We ran DFT (LDA) on MgCaSi3 (space group Pmn21) and found that its energy of formation is -0.07 eV per atom.

We ran vdW-DF on Au2CuAl3 (space group P-3m1) and found that its energy of formation is -0.20 eV per atom.